Calculated properties

pair of neutral P and Rb atoms in vacuum, lowest electronic state found, head-on collision, by centre-of-mass energy by scalar-relativistic LDA (remark: not checked against measurements) → distance of closest approach at 1000 eV 0.519 Å, distance of closest approach at 3000 eV 0.3422 Å
an isolated pair of neutral Sb and Hf atoms, lowest electronic state found, head-on collision, by centre-of-mass energy by scalar-relativistic ωB97M-V (remark: not checked against measurements; lacks spin-orbit coupling, which matters here) → distance of closest approach at 1 eV 2.050 Å, distance of closest approach at 3 eV 1.963 Å, distance of closest approach at 10 eV 1.785 Å, distance of closest approach at 30 eV 1.545 Å, distance of closest approach at 100 eV 1.249 Å
pair of neutral Zr and Te atoms in vacuum, lowest electronic state found, head-on collision, by centre-of-mass energy by scalar-relativistic ωB97M-V (remark: not checked against measurements) → distance of closest approach at 1000 eV 0.704 Å, distance of closest approach at 3000 eV 0.4995 Å
pair of neutral Br and Ta atoms in vacuum, lowest electronic state found, head-on collision, by centre-of-mass energy by scalar-relativistic Hartree-Fock (remark: not checked against measurements) → distance of closest approach at 300 eV 0.919 Å, distance of closest approach at 1000 eV 0.677 Å, distance of closest approach at 3000 eV 0.501 Å
pair of neutral Fe and Hf atoms in vacuum, lowest electronic state found, head-on collision, by centre-of-mass energy by scalar-relativistic ωB97M-V (remark: not checked against measurements) → distance of closest approach at 300 eV 0.834 Å, distance of closest approach at 1000 eV 0.632 Å, distance of closest approach at 3000 eV 0.4584 Å
an isolated pair of neutral N and Ge atoms, lowest electronic state found, head-on collision, by centre-of-mass energy by scalar-relativistic PBE0 (remark: not checked against measurements) → distance of closest approach at 1 eV 1.317 Å, distance of closest approach at 3 eV 1.269 Å, distance of closest approach at 10 eV 1.162 Å, distance of closest approach at 30 eV 1.005 Å, distance of closest approach at 100 eV 0.780 Å, distance of closest approach at 300 eV 0.568 Å
pair of neutral Zn and Y atoms in vacuum, lowest electronic state found, head-on collision, by centre-of-mass energy by scalar-relativistic MP2 (remark: not checked against measurements) → distance of closest approach at 3 eV 2.017 Å, distance of closest approach at 30 eV 1.352 Å, distance of closest approach at 100 eV 1.057 Å, distance of closest approach at 300 eV 0.818 Å, distance of closest approach at 1000 eV 0.607 Å, distance of closest approach at 3000 eV 0.4246 Å
pair of neutral Kr and In atoms in vacuum, lowest electronic state found, head-on collision, by centre-of-mass energy by scalar-relativistic PBE0 (remark: not checked against measurements) → distance of closest approach at 1000 eV 0.676 Å, distance of closest approach at 3000 eV 0.4758 Å
pair of neutral As and Pd atoms in vacuum, lowest electronic state found, head-on collision, by centre-of-mass energy by scalar-relativistic PBE0 (remark: not checked against measurements) → distance of closest approach at 1000 eV 0.633 Å, distance of closest approach at 3000 eV 0.4578 Å
pair of neutral Ga and Se atoms in vacuum, lowest electronic state found, head-on collision, by centre-of-mass energy by scalar-relativistic LDA (remark: not checked against measurements) → distance of closest approach at 1 eV 1.644 Å, distance of closest approach at 3 eV 1.585 Å, distance of closest approach at 10 eV 1.452 Å, distance of closest approach at 30 eV 1.260 Å, distance of closest approach at 100 eV 1.011 Å, distance of closest approach at 300 eV 0.801 Å
pair of neutral Ti and La atoms in vacuum, lowest electronic state found, head-on collision, by centre-of-mass energy by scalar-relativistic CCSD(T) (remark: not checked against measurements; less sure, as one determinant describes the pair poorly) → distance of closest approach at 1 eV 1.920 Å, distance of closest approach at 3 eV 1.817 Å, distance of closest approach at 10 eV 1.629 Å
pair of neutral Si and I atoms in vacuum, lowest electronic state found, head-on collision, by centre-of-mass energy by scalar-relativistic CCSD(T) (remark: not checked against measurements) → distance of closest approach at 1 eV 1.878 Å, distance of closest approach at 3 eV 1.799 Å, distance of closest approach at 10 eV 1.629 Å, distance of closest approach at 30 eV 1.396 Å, distance of closest approach at 100 eV 1.078 Å, distance of closest approach at 300 eV 0.809 Å